DFT results

crystal & functional & remark & result \\
\hline
a-As17Ge32Se51 & r²SCAN with HSE06's shift & a learned potential made the glass & refractive index at 1550 nm 3.042 \\
amorphous C69H31 at 2.209 g/cm³ & r²SCAN+rVV10 & a learned potential made the glass & Young's modulus 253 GPa; mean coordination number ⟨r⟩ 3.41; average bond length 1.478 Å; formation energy 0.265 eV/atom; p 8.8 GPa \\
a-Si0.72H0.28 (mass density 1.887 g cm⁻³) & r²SCAN+rVV10 & a learned potential made the glass & Young's modulus 65.0 GPa; mean coordination number ⟨r⟩ 3.99; average bond length 2.354 Å; formation energy 0.204 eV/atom; p -0.076 GPa \\
a-Al0.5La0.37Si0.08Ti0.05O1.565 & HSE06 & a learned potential made the glass & calculated energy gap including band tails 4.84 eV \\
a-Ag5As41Se54 & r²SCAN+rVV10 & a learned potential made the glass & mass per unit volume 4.765 g/cm^3; Young's modulus 20.5 GPa; mean coordination number ⟨r⟩ 2.66; average bond length 2.479 Å; formation energy -0.0201 eV/atom \\
a-Mg0.5Si0.3Al0.1Ta0.1O1.5 & HSE06 & a learned potential made the glass & calculated energy gap including band tails 5.12 eV \\
a-In0.65Ga0.35O1.5 & r²SCAN & a learned potential made the glass & dielectric constant κ (static) 14.6 \\
a-Ge34Se31Te35 & r²SCAN with HSE06's shift & a learned potential made the glass; this method failed a lab check: Tauc gap, between like materials & calculated Eg (Tauc) 0.839 eV \\
a-Hf0.64Si0.29La0.07OxNy (N/(N+O) = 0.12) & r²SCAN & a learned potential made the glass & dielectric constant κ (static) 14.2 \\
Ni33W67 metallic glass & r²SCAN & a learned potential made the glass & mass per unit volume 16.48 g/cm^3; mean coordination number ⟨r⟩ 12.5; average bond length 2.741 Å; formation energy 0.270 eV/atom \\
a-Si0.8Mg0.2O1.8 & r²SCAN+rVV10 & a learned potential made the glass & mass per unit volume 2.401 g/cm^3; Young's modulus 69.6 GPa; average cation coordination number 4.06; average bond length 1.702 Å; formation energy -2.96 eV/atom \\
a-Zr0.39Hf0.35Ti0.17La0.09O1.955 & r²SCAN+rVV10 & a learned potential made the glass & mass per unit volume 6.727 g/cm^3; Young's modulus 126 GPa; average cation coordination number 6.41; average bond length 2.137 Å; formation energy -3.65 eV/atom \\
amorphous Hf54Si35La11 oxide & r²SCAN+rVV10 & a learned potential made the glass & mass per unit volume 6.617 g/cm^3; Young's modulus 106 GPa; average cation coordination number 5.58; average bond length 2.052 Å; formation energy -3.45 eV/atom \\
Al12Ta26W62 metallic glass & r²SCAN & a learned potential made the glass & mass per unit volume 16.21 g/cm^3; mean coordination number ⟨r⟩ 12.6; average bond length 2.895 Å; formation energy 0.249 eV/atom \\
a-In0.46Ga0.24Zn0.2Sn0.1O1.45 & r²SCAN+rVV10 & a learned potential made the glass & mass per unit volume 6.240 g/cm^3; Young's modulus 106 GPa; average cation coordination number 5.10; average bond length 2.064 Å; formation energy -1.80 eV/atom \\
amorphous 90.5In2O3·9.5GeO2 & r²SCAN+rVV10 & a learned potential made the glass & mass per unit volume 6.784 g/cm^3; Young's modulus 108 GPa; average cation coordination number 5.57; average bond length 2.146 Å; formation energy -1.77 eV/atom \\
amorphous Zn50Ga27Si17Ge6 oxide & r²SCAN+rVV10 & a learned potential made the glass & mass per unit volume 4.710 g/cm^3; Young's modulus 91.6 GPa; average cation coordination number 4.26; average bond length 1.889 Å; formation energy -2.01 eV/atom \\
a-Al0.56Mg0.35B0.09OxNy (N/(N+O) = 0.08) & r²SCAN with HSE06's shift & a learned potential made the glass & calculated Eg (Tauc) 4.84 eV; refractive index at 633 nm 1.681 \\
a-In0.5Zn0.44Zr0.06O1.31 & r²SCAN & a learned potential made the glass & dielectric constant κ (static) 15.7 \\
amorphous Ta51Al35Si14 oxide & r²SCAN with HSE06's shift & a learned potential made the glass & calculated Eg (Tauc) 4.93 eV; refractive index at 633 nm 1.854 \\
a-Zn0.31Mg0.3In0.29Ga0.1O1.195 & r²SCAN with HSE06's shift & a learned potential made the glass & refractive index at 633 nm 1.982 \\
a-Mg0.5Si0.5OxNy (N/(N+O) = 0.38) & HSE06 & a learned potential made the glass & calculated energy gap including band tails 4.09 eV \\
a-In0.51Si0.27Ge0.22O1.745 & r²SCAN with HSE06's shift & a learned potential made the glass & calculated Eg (Tauc) 3.20 eV; refractive index at 633 nm 1.853 \\
a-Ta0.73Zr0.27O2.365 & r²SCAN+rVV10 & a learned potential made the glass & mass per unit volume 7.208 g/cm^3; Young's modulus 100 GPa; average cation coordination number 5.87; average bond length 2.011 Å; formation energy -3.18 eV/atom \\